When a Sn–H defect pair (Sn$_\text{Hf}$–H$_\text{i}$) in baddeleyite-type hafnium oxide (q = +1) is calculated with r²SCAN (remark: such values missed their lab check, which had only other elements; the frozen core may make Hf's shifts 10 to 20% too large), the initial-state shift in Hf 4f core-electron binding energy (ΔCEBE) from its perfect-crystal value, for a single atom 2.9 Å from the defect center is 0.28 eV, the initial-state shift in Hf 4f core-electron binding energy (ΔCEBE) from its perfect-crystal value, for a single atom 3.1 Å from the defect center is 0.36 eV and the initial-state shift in Hf 4f core-electron binding energy (ΔCEBE) from its perfect-crystal value, for a single atom 4.1 Å from the defect center is 0.19 eV.